When WSi₂ (tungsten disilicide) (space group Cccm, orthorhombic) is calculated with Boltzmann transport with scattering in proportion to the density of states (r2SCAN's bands fitted to HSE06's, with spin-orbit coupling), the Seebeck coefficient without doping at 600 K, with scattering in proportion to the density of states is -14 μV/K, the Seebeck coefficient with 10²⁰ electrons per cm³ at 600 K, with scattering in proportion to the density of states is -22 μV/K and the Seebeck coefficient with 10²⁰ holes per cm³ at 600 K, with scattering in proportion to the density of states is -2 μV/K.
When the (100) surface of HgCdSi2As4 (space group I-4) is calculated with DFT (r2SCAN), the surface energy is 0.7 J/m2.
We ran hybrid DFT (HSE06) on Ta₅Bi₃K₈O₂₄ (space group C2/m, monoclinic) and found that its formation energy is -2.1 eV/atom.
When the (001) RhLu₆N₄ surface (space group I4/mmm, tetragonal) is calculated with DFT (r2SCAN), the surface energy is 1.2 J/m2.
When wurtzite ZnO (space group P63mc) is calculated with derived from AMSET without the carriers' screening of phonons (r2SCAN's bands fitted to HSE06's, with spin-orbit coupling), and from the phonons' Boltzmann equation (r2SCAN), the peak figure of merit with electrons at 900 K for the lattice scaled from 300 K is 0.020.
When In2Se3 (space group R3m) (temperature: 600, bands: hse06, carriers: holes, doping: 19) is calculated with phonons at Γ and the response to a field (r2SCAN), the static permittivity, as AMSET was given it is 12.0 and the polar phonon's effective energy is 25 meV.
When the (100) BeYC₅ surface (space group Amm2, orthorhombic) is calculated with DFT (r2SCAN), the work function is 3.2 eV.
We ran r2SCAN+rVV10 on Re₂B (space group P6₃/mmc, hexagonal) and found that its density is 17.83 g/cm³, its energy above competing phases is 50 meV/atom, its cohesive energy is 7.51 eV/atom and its states at Fermi level is 0.52 per eV per atom.
We ran hybrid DFT (HSE06) on AlGa₂LiTe₃ (space group P2/c, monoclinic) and found that its calculated band gap is 0.7 eV.
We ran DFT (r2SCAN) on CaRh3Ga2 (space group P6/mmm) and found that its bulk modulus is 141 GPa.
When TiCu₂Se₃ (space group Pmmn, orthorhombic) is calculated with r2SCAN+rVV10, the volume is 21 Å³/atom.
When SnAgCu₄ (space group F4̄3m, cubic) is calculated with DFT (r2SCAN), the formation energy is 0.1 eV/atom.
We ran r2SCAN+rVV10 on the (162) GaCd₂AsS₂ surface (space group Pmn2₁, orthorhombic) and found that its surface energy is 0.7 J/m2.
When MoO₃ (molybdenum trioxide) (space group Ama2, orthorhombic) is calculated with hybrid DFT (HSE06), the calculated band gap is 3.6 eV. In the lab, MoO3 (Pnma) shows a band gap of 2.9 eV (direct).
We ran r2SCAN+rVV10 on HfRu₂Si (space group Fm3̄m, cubic) (temperature: 300) and found that its lattice thermal conductivity in its best direction at 300 K by the Boltzmann equation in r2SCAN is 16.99 W/(m K), its mean lattice thermal conductivity with one isotope of each element at 300 K by the Boltzmann equation in r2SCAN is 19.06 W/(m K), its share of the heat-carrying phonons' scattering that is by four-phonon collisions at 300 K by the Boltzmann equation in r2SCAN is 3.9 %, its free path beyond which half of the heat is carried at 300 K by the Boltzmann equation in r2SCAN is 30.3 nm, its lattice thermal conductivity along a at 300 K by the Boltzmann equation in r2SCAN is 16.99 W/(m K) and its lattice thermal conductivity along b at 300 K by the Boltzmann equation in r2SCAN is 16.99 W/(m K).
We ran DFT (r2SCAN) on the (102) ordered PtSe₀.₂₅S₀.₇₅ surface (space group I4̄2m, tetragonal) and found that its surface energy is 1.0 J/m2.